Computed values

Calculations on the CH₃OH/Ru(101̄5) adsorption system with detailed balance with unit sticking on RPBE//rev-vdW-DF2 (remark: the same calculation in rev-vdW-DF2 missed its lab check on binding energies) yield a log10 of the desorption rate constant in s⁻¹ (200 °C) of 12.4, a log10 of the desorption rate constant in s⁻¹ (300 °C) of 13.0 and a log10 of the desorption rate constant in s⁻¹ (400 °C) of 13.4.

Calculations on the AlH₂F/Mo(110) adsorption system with detailed balance with unit sticking on optB88-vdW//rev-vdW-DF2 (remark: the same calculation in rev-vdW-DF2 missed its lab check on binding energies; some starts fell apart, so it may be short-lived) yield a log10 of the desorption rate constant in s⁻¹ (200 °C) of -13.8, a log10 of the desorption rate constant in s⁻¹ (300 °C) of -8.5 and a log10 of the desorption rate constant in s⁻¹ (400 °C) of -4.9.

Calculations on CH₃C(CH₂)CH₃/MoSi₂(110) (tetragonal phase, Mo/Si-terminated) with detailed balance with unit sticking on r2SCAN+rVV10//rev-vdW-DF2 (remark: the same calculation in rev-vdW-DF2 missed its lab check on binding energies) yield a log10 of the desorption rate constant in s⁻¹ (200 °C) of 4.9, a log10 of the desorption rate constant in s⁻¹ (300 °C) of 7.3 and a log10 of the desorption rate constant in s⁻¹ (400 °C) of 9.0.